## initially bare Mo(100), then modified (added S: 5.1 per nm²), recoil ejection of Mo from the surface, kick along the outward normal to the Mo atom, which has 9 Mo-Mo and 2 Mo-S bonds to the surface and lies 1.06 Å below the highest atom, 0.79 nm² cell at 0 K
r2SCAN molecular dynamics results
remark: not checked against measurements
estimated residual outward kinetic energy of Mo after escape, for a recoil energy of 7.681 eV: 0.21 eV
estimated residual outward kinetic energy of Mo after escape, for a recoil energy of 8.176 eV: 0.64 eV
estimated residual outward kinetic energy of Mo after escape, for a recoil energy of 9.308 eV: 1.69 eV

## substitutional Gd on the Hf site at the 90° head-to-tail (011) domain wall of orthorhombic Pca2_1 Hf0.5Zr0.5O2, a twin that exchanges b and c, by the operation (a,c,b), cations ordered in planes that alternate along a, charge -1, defect at (0, 0, 0) of the non-polar parent's cell, one defect per 75 Å² of wall, wall moving with oxygen staying in its cation tetrahedron
PBEsol on r2SCAN+rVV10 geometries results
remark: not checked against measurements
DW migration barrier, defect-free, same wall area: 0.068 eV